Compound	Symmetry	System	Functional	Remark	Result
Zr3Zn	I4/mmm	-	r²SCAN	-	phonon resistivity ρph perpendicular to c at T = 300 K 42.18 μΩ cm; e-ph resistivity at 300 K (I ∥ c) 48.77 μΩ cm; electron-phonon interaction constant lambda 0.394; electronic mean free path at T = 300 K 5.142 nm
Sc2PbGe	Pm	-	r²SCAN	-	calculated band gap 0.00 eV
KLi2F3	Immm	+1.6% biaxial strain in the (010) plane, other dimensions held	HISS	without LO-TO splitting	highest-frequency Γ mode without LO–TO splitting 457 cm⁻¹
TaWN	P4/nmm	-	HSE06	-	second-order elastic constant C33 609.2 GPa; second-order elastic constant C44 168.7 GPa; ν_VRH 0.256; polycrystalline P-wave velocity 6.062 km s⁻¹; speed of sound (shear waves, polycrystal) 3.474 km s⁻¹; elastic Debye temperature θD 497.6 K